Crystal  Case  Method  Remark  Result
aqueous equilibrium [Fe(H2O)6]³⁺ + C6H6NO6³⁻ ⇌ [Fe(C6H6NO6)(H2O)2] + 4 H2O  ligand, in any protonation state: nitrilotriacetate  PBE0-D3(BJ)/SMD//B3LYP-D4 with 12 explicit outer waters  the same calculation in ωB97M-V/SMD missed its lab check; the method's mean absolute error on like measurements is 3.3 log units  log10 of the binding constant at 25 °C 27.3
the aqueous equilibrium [Mo(H2O)6]³⁺ + SO4²⁻ ⇌ [Mo(SO4)(H2O)5]⁺ + H2O  ligand, in any protonation state: sulfate  ωB97M-V/SMD//B3LYP-D4 with no outer waters  this method missed its lab check; the method's mean absolute error on like measurements is 9.3 log units  log10 of the binding constant at 25 °C 17.0; standard Gibbs energy of reaction at 25 °C -97.3 kJ/mol
aqueous-phase ligand exchange [Cu(C5H7O2)(H2O)] + C5H7O2⁻ ⇌ [Cu(C5H7O2)2]⁻ + H2O  ligand, in any protonation state: acetylacetonate  ωB97M-V/C-PCM//B3LYP-D4 with no outer waters  the same calculation in ωB97M-V/SMD missed its lab check  log10 of the binding constant at 25 °C 5.3
[CuI(H2O)3](aq) + I⁻(aq) ⇌ [CuI2(H2O)]⁻(aq) + 2 H2O  -  r2SCAN-D4/SMD//B3LYP-D4 with no outer waters  the same calculation in ωB97M-V/SMD missed its lab check; the method's mean absolute error on like measurements is 10.1 log units  log10 of the binding constant at 25 °C 8.4
reaction [Cd(C2H7NO)(H2O)4]²⁺ + C2H7NO ⇌ [Cd(C2H7NO)2(H2O)2]²⁺ + 2 H2O in aqueous solution  ligand, in any protonation state: ethanolamine  r2SCAN-D4/SMD//B3LYP-D4 with no outer waters  the same calculation in ωB97M-V/SMD missed its lab check; the method's mean absolute error on like measurements is 10.1 log units  log10 of the binding constant at 25 °C 5.4
complexation of [Y(H2O)8]³⁺ by C10H12N2O8⁴⁻ in aqueous solution, forming [Y(C10H12N2O8)(H2O)2]⁻ and releasing 6 H2O  ligand, in any protonation state: ethylenediaminetetraacetate  r2SCAN-D4/SMD//B3LYP-D4 with no outer waters  the same calculation in ωB97M-V/SMD missed its lab check; the method's mean absolute error on like measurements is 10.1 log units  log10 of the binding constant at 25 °C 47.7
the aqueous equilibrium [In(H2O)6]³⁺ + C3H6NO2⁻ ⇌ [In(C3H7NO2)(OH)(H2O)4]²⁺ + H2O  ligand, in any protonation state: L-alaninate  ωB97M-V/SMD//B3LYP-D4 with 12 explicit outer waters plus a DLPNO-CCSD(T) correction found without them  the same calculation in ωB97M-V/SMD missed its lab check; the method's mean absolute error on like measurements is 2.3 log units; a structure keeps a stray imaginary mode  log10 of the binding constant at 25 °C 10.8
ligand substitution in water (C7H4O3²⁻ + [Fe(H2O)6]³⁺ ⇌ [Fe(C7H4O3)(H2O)4]⁺ + 2 H2O)  ligand, in any protonation state: salicylate  r2SCAN-D4/SMD//B3LYP-D4 with 12 explicit outer waters  the same calculation in ωB97M-V/SMD missed its lab check; the method's mean absolute error on like measurements is 2.9 log units  log10 of the binding constant at 25 °C 19.1
[Bi(C2H8N2)(H2O)5]³⁺ + C2H8N2 ⇌ [Bi(C2H8N2)2(H2O)4]³⁺ + H2O in water  ligand, in any protonation state: ethylenediamine  r2SCAN-D4/SMD//B3LYP-D4 with 12 explicit outer waters  the same calculation in ωB97M-V/SMD missed its lab check; the method's mean absolute error on like measurements is 2.9 log units; a structure keeps a stray imaginary mode  log10 of the binding constant at 25 °C 6.7
the aqueous equilibrium [VO(H2O)5]²⁺ + C2O4²⁻ ⇌ [VO(C2O4)(H2O)3] + 2 H2O  ligand, in any protonation state: oxalate  PBE0-D3(BJ)/SMD//B3LYP-D4 with 12 explicit outer waters  the same calculation in ωB97M-V/SMD missed its lab check; the method's mean absolute error on like measurements is 3.3 log units; a structure keeps a stray imaginary mode  log10 of the binding constant at 25 °C 12.4
complex formation equilibrium C6H5N3 + [Zn(C6H5N3)(H2O)5]²⁺ ⇌ [Zn(C6H5N3)2(H2O)4]²⁺ + H2O in aqueous medium  ligand, in any protonation state: benzotriazole  PBE0-D3(BJ)/SMD//B3LYP-D4 with 12 explicit outer waters  the same calculation in ωB97M-V/SMD missed its lab check; the method's mean absolute error on like measurements is 3.3 log units; a structure keeps a stray imaginary mode  log10 of the binding constant at 25 °C 3.8
ligand exchange reaction [Rh(H2O)6]³⁺ + NO3⁻ → [Rh(NO3)(H2O)5]²⁺ + H2O in water  ligand, in any protonation state: nitrate  r2SCAN-D4/SMD//B3LYP-D4 with no outer waters  the same calculation in ωB97M-V/SMD missed its lab check; the method's mean absolute error on like measurements is 10.1 log units  log10 of the binding constant at 25 °C 8.8